Task: estimate the DFT (r2SCAN) result for La4Pt (I4/m).
Answer: maximum ρλ over the transport axes 25.9 ×10⁻¹⁶ Ω m²

Task: estimate the DFT (r2SCAN) result for Ca2MgRh2In3 (Cm).
Answer: maximum ρλ over the transport axes 59.4 ×10⁻¹⁶ Ω m²

Task: estimate the DFT (r2SCAN) result for CrCo2InC (P4/mmm).
Answer: maximum ρλ over the transport axes 17.2 ×10⁻¹⁶ Ω m² and degree of transport spin polarisation -3 %

Q: What does DFT (r2SCAN) give for GdIrSi (Pnma)?
A: The maximum ρλ over the transport axes is 33.8 ×10⁻¹⁶ Ω m² and the degree of transport spin polarisation is 26 %.